Computed values

When the (10-10) surface of Ru5Ir in P-62m (8.1 Å film) is calculated with GGA-PBEsol, the surface energy is 3.9 J/m².